DFT results

- asymmetric 42° grain boundary (1 0 0)/(3 2 0) in δ-Ni2Si: r2SCAN (remark: may depend on the cell's size) area-normalised excess volume 0.32 angstrom, smallest distance between two Si atoms 2.59 angstrom, min. Si-Ni interatomic distance, d_min 2.12 angstrom, smallest distance between two Ni atoms 2.37 angstrom
- pristine Ru(0001), reaction phenol → OPh* + H* (by O-H scission), cell footprint 1.01 nm²: optB88-vdW//r²SCAN+rVV10 (remark: not checked against measurements) reaction energy from the separated reactants to the adsorbed products, with the surface annealed -2.98 eV
- near-interfacial V_O in an amorphous HfO2/InGa3Zn2O8 bilayer, both layers amorphous, 0.7 Å into the amorphous InGa3Zn2O8 from interface 2, total charge +1, reaction: H in the O vacancy → the vacancy + H on a nearby anion: HSE06 + transition-state theory with a kT/h prefactor (remark: one path at one site in one model; may include a change elsewhere in the stack; not checked against measurements) base-10 logarithm of the zero-point-corrected forward rate in s⁻¹ at 125 °C -1.0, base-10 logarithm of the zero-point-corrected forward rate in s⁻¹ at 400 °C 4.9
- gas-phase dissociative ionization e⁻ + Pd(allyl)(OH) → Pd(OH) + allyl⁺ + 2 e⁻: PBE0-D3(BJ)//ωB97X-D3(BJ) (remark: not checked against measurements) 0 K thermochemical threshold energy 10.86 eV
- the reaction CH3CC* → CH2CC* + H* on Al/Rh-terminated RhAl(110): rev-vdW-DF2 (remark: not checked against measurements) surface reaction energy ΔE, each adsorbate in its own cell 0.47 eV
- amorphous InGaZnO4 generated with a cooling rate of 270 K/ps, O atom (bonded to 2 Ga and 1 Zn at 1.84 to 1.99 Å), melt-quench model no. 5, without defects: HSE06 on r²SCAN geometries (remark: such values missed their lab check; a learned potential made the glass) electric quadrupole coupling constant C_Q of the O-17 nucleus 4.37 MHz
- amorphous In-Ga oxide (In:Ga = 1:2), In atom (bonded to 5 O; to 6 O without the defect; 2.44 Å from the defect) at an O vacancy holding one H (charge +1; as H on metal; the missing O was bonded to 2 In and 1 Ga; nearest metals Ga at 1.9 Å, In at 2.2 Å, In at 2.4 Å, Ga at 3.0 Å and Ga at 3.4 Å): r2SCAN (remark: such values missed their lab check, which had only other elements; a learned potential made the glass) ¹¹⁵In C_Q -115 MHz, quadrupolar asymmetry parameter η_Q 0.12
- cyclo[CCHCH(O)CHCHCH]* → cyclo[CCCH(O)CHCHCH]* + H* on Mo(321): RPBE//rev-vdW-DF2 (remark: not checked against measurements) surface reaction energy ΔE, each adsorbate in its own cell -0.88 eV